Hg$_3$SeS$_2$(33$\bar{1}$) surface in #9 by r²SCAN+rVV10 -> surface energy per unit area 0.35 J/m^2